First-principles data

crystal	symmetry	system	method	remark	e²qQ/h for ¹⁷O [MHz]	local spin population from Voronoi analysis [electrons]
bixbyite In2O3	-	Mg_{In} center, charge +1, spin 1, on the In site with 6 O at a mean 2.19 Å, about C1 symmetry, nucleus: O with 1 Mg at 2.06 Å and 2 In at 2.26 to 2.28 Å, 3.08 Å from the atom with the most spin	r²SCAN on HSE06 geometries	a lower, rearranged state exists	-9.80	0.608
alpha-quartz SiO2	-	nearest-neighbor F_{O}–F_{O} pair, charge -1, spin 1/2, about C1 symmetry, nucleus: O with 2 Si at 1.58 to 1.70 Å, 1.7 Å from the atom with the most spin	r²SCAN on HSE06 geometries	this charge is never the stable one	-5.12	0.059
alpha-Al2O3	R-3c	Si on Al's site next to a vacancy of Al, charge 0, spin 1, about C1 symmetry, nucleus: O with 3 Al at 1.87 to 1.94 Å, with the most spin, mean of 2 alike	r²SCAN on HSE06 geometries	-	-11.4	0.703
anatase (TiO2)	-	V_{Ti} center, charge 0, spin 1, about C1 symmetry, nucleus: O with 2 Ti at 1.80 to 1.82 Å, 3.25 Å from the atom with the most spin	r²SCAN on HSE06 geometries	the state is in doubt	-0.79	0.018